Calculated properties

rev-vdW-DF2 predicts that As occupying a single Si vacancy 3.5 Å below the δ-Ni₂Si(100) surface with Ni termination (axes chosen so that b < a < c) has an As z-coordinate relative to the top atoms of the clean slab (positive towards vacuum) of -3.36 Å, a shift of As from its lattice site of 0.17 Å, a r(As–nearest Ni) of 2.29 Å, a Bader charge on As of -0.07 e and a max. host atom displacement of 0.25 Å.

r2SCAN meta-GGA gives Ru_Si in WSi₂ (tungsten disilicide) (I4/mmm, No. 139) (element-rich limits at μi = μi(pure element) or where a vacancy formation energy reaches zero, other compounds neglected) (remark: not checked against measurements; may not be converged with the cell's size) a heat of solution of bulk ruthenium at the W-rich limit of 2.74 eV and a heat of solution of bulk ruthenium at the Si-rich limit of 3.20 eV.

r2SCAN on HSE06 geometries gives the C_N–V_O complex in Si₂N₂O (disilicon dinitride oxide) (Cmc2₁, No. 36) (charge +2, spin 1/2, about C1 symmetry, nucleus: Si with 1 O at 1.62 Å and 3 N at 1.71 to 1.74 Å, 4.46 Å from the atom with the most spin) (remark: the isotropic part lacks core polarization) an isotropic HFCC of ²⁹Si of -6.08 MHz and an axial component b of the ²⁹Si hyperfine tensor (A∥ = a + 2b) of -0.83 MHz.

r2SCAN meta-GGA predicts that wurtzite Al0.75Sc0.25N with Y on 2.08% of the cation sites (stress-free, one quasi-random Al35Sc12YN48 cell, lowest unconstrained path found for polarization reversal in 48 formula units) (remark: not checked against measurements) has a switching barrier Eb of 71.6 meV per formula unit.

RPBE predicts that the (10-11)[1-210] symmetric tilt grain boundary in hcp Re (remark: not checked against measurements) has a work of separation (W_sep) of 5.96 J/m^2.

ωB97M-V//ωB97X-D3(BJ) predicts that the ligand redistribution HfCl₄(g) + SiH(CH₃)₃(g) → HfHCl₃(g) + SiCl(CH₃)₃(g) (remark: not checked against measurements) has an enthalpy of activation at 298 K (singlet pathway, from separated reactants) of 91.2 kJ mol⁻¹.

harmonic transition-state theory on RPBE//rev-vdW-DF2 gives Cl loss from Ta(NH₃)Cl* to give Ta(NH₃)* and Cl* on the N-terminated (101̄1) facet of epsilon-TaN a log10 k_fwd (s⁻¹) at 200 °C of 4.3, a log10 k_fwd (s⁻¹) at 300 °C of 5.7, a log10 k_fwd (s⁻¹) at 400 °C of 6.7 and a log10 of the reverse rate coefficient in s⁻¹ per surface site at 300 °C, for unit coverages of the reacting species of 7.8.

PBEsol ΔSCF on r2SCAN geometries gives P on Si's site next to interstitial H in zinc-blende SiGe (F-43m) (an ordered alloy, charge 0, atom: Ge with 1 P at 2.38 Å and 3 Si at 2.40 Å, 2.4 Å from the defect) (remark: such values missed their lab check; one k-point can split like atoms by about 0.3 eV) a Ge 2p BE shift vs. pristine crystal of 0.20 eV.